{"formula": "titanium vanadium germanide (Ti2VGe2)", "sg": "P4/mbm", "xc": "DFT-PBEsol", "B_0 [GPa]": 157}
{"formula": "Ba2SrCaP2O", "sg": "Immm", "xc": "DFT-PBEsol", "B_0 [GPa]": 53}
{"formula": "Sr2MgIr4Sn3", "sg": "P-4m2", "xc": "DFT-PBEsol", "B_0 [GPa]": 111}
{"formula": "hafnium tungsten sulfide (HfWS4)", "sg": "P21", "xc": "PET-MAD-S 1.6 (machine-learned potential)", "B_0 [GPa]": 87}